Calculated properties

NO$_2$ (space group P-1, triclinic), pressurized to 3 GPa
functional: AK13
calculated lowest direct bandgap: 2.858 eV

CrPdP (space group P-62m, hexagonal), parallel spin configuration
functional: DFT-LDA
electronic DOS in a window of about ±0.2 eV centered on the Fermi energy: 0.560 states/eV per atom
near-E$_F$ spin polarization: 52.29 %
maximum local spin moment: 2.751 μ_B

Ca$_2$MgNi$_4$Al$_3$ (space group P-4m2, tetragonal)
functional: r²SCAN
ρ: 4.056 g cm⁻³
mean nearest-neighbour distance: 2.554 angstrom
a: 4.200 angstrom
length of lattice vector c: 9.752 angstrom
average first-shell bond length around the Ni site: 2.436 angstrom

SrAuTeF (space group P4/nmm, tetragonal)
functional: CAM-B3LYP
calculated lowest direct bandgap: 3.968 eV

Hf$_4$Pt$_4$InGaSb$_2$ (space group I-4, tetragonal)
functional: HSE
average volume per atom: 20.6 A^3/atom

ZrSc2Pt3Zn3 (space group Amm2)
functional: rev-vdW-DF2
remark: doubtful: it includes the strain energy of another functional's geometry
ΔE$_f$: -0.89 eV atom⁻¹

Ge$_3$ZnS$_3$Se (space group R3m, rhombohedral)
functional: r²SCAN
remark: doubtful: it includes the strain energy of another functional's geometry
ΔE$_f$: -0.25 eV atom⁻¹

LaNiO$_2$ (space group P4/mmm, tetragonal), pressurized to 5 GPa
functional: HSEsol
electronic DOS in a window of about ±0.2 eV centered on the Fermi energy: 0.076 states/eV per atom
near-E$_F$ spin polarization: 74.88 %
maximum local spin moment: 0.973 μ_B

Y$_3$IrCuNiAl$_3$ (space group P-62m, hexagonal)
functional: r²SCAN
ΔE$_f$: -0.69 eV atom⁻¹

Fe7Pt (space group I4/mmm)
functional: GGA-PBEsol
G$_{Hill}$: 88.78 GPa
isotropic Young's modulus in the Voigt–Reuss–Hill (VRH) scheme: 231.3 GPa
elastic tensor component C$_{11}$: 324.8 GPa
elastic tensor component C$_{12}$: 92.86 GPa
elastic tensor component C$_{13}$: 160.6 GPa
elastic tensor component C$_{33}$: 280.6 GPa

Ag$_2$HgSiS$_3$Te (space group Cm, monoclinic), -2% (010) biaxial strain
functional: GGA-PBEsol
average volume per atom: 23.1 A^3/atom

CuAu$_3$Ag$_2$In$_4$Sn$_2$ (space group Pmm2, orthorhombic)
functional: GGA-PBEsol
ΔE$_f$: -0.10 eV atom⁻¹

NiPd4In (space group Cmmm), at 3 GPa
functional: r2SCAN+rVV10
magnetic moment per atom: 0.19 μB per atom

LaMnTiSi$_2$ (space group I-4m2, tetragonal), cell parameters taken from LaMnTiGe$_2$
functional: GGA-PBEsol
calculated E$_g$: 0.00 eV

TaW$_6$Al (space group R-3m, rhombohedral)
functional: DFT-LDA
electronic DOS in a window of about ±0.2 eV centered on the Fermi energy: 0.628 states/eV per atom

CaYSe2 (space group P4/mmm)
functional: HSE
calculated E$_g$: 0.00 eV

Cs$_4$KCuO$_2$Te (space group P4/mmm, tetragonal), cell parameters taken from Cs$_4$KCuO$_2$Se
functional: GW (G0W0@r2SCAN)
calculated E$_g$: 1.82 eV

Ta$_3$Fe$_5$ (space group R32, rhombohedral)
functional: MACE-MPA-0 (machine-learned potential)
bulk modulus B: 181 GPa

SrPb$_2$Te$_3$ (space group P-3m1, trigonal), cell parameters taken from SrCa$_2$Te$_3$
functional: HSE
energy at which optical absorption first reaches 10 per micrometre: 2.306 eV
optical reflectivity at a wavelength of 589 nm: 41.02 %
refractive index at a wavelength of 589 nm: 4.556
Im(ñ) at 589 nm: 0.168
refractive index at a wavelength of 193 nm: 0.855
Im(ñ) at 193 nm: 1.563

MgMnSn (space group P4/nmm, tetragonal), magnetic moments reversed on every other (110) plane
functional: r²SCAN
magnetic moment per atom: 0.00 μB per atom

Co$_4$Ni (space group Immm, orthorhombic), -1.6% (100) biaxial strain
functional: BEEF-vdW
magnetic moment per atom: 1.45 μB per atom

PtAu$_2$Ag$_4$ (space group Cmmm, orthorhombic)
functional: EAM (force field)
lowest optical phonon frequency at Γ (imaginary shown as negative): -27.49 cm-1

CS2 (space group Pnma), at 1.5 GPa
functional: MACE-MPA-0+D3(BJ) (machine-learned potential)
remark: doubtful: it relaxed to a cell whose proportions differ from the given one's by over 8%
average volume per atom: 22.7 A^3/atom

La$_{12}$Zn$_3$Al (space group P4/mmm, tetragonal)
functional: r²SCAN
average volume per atom: 30.5 A^3/atom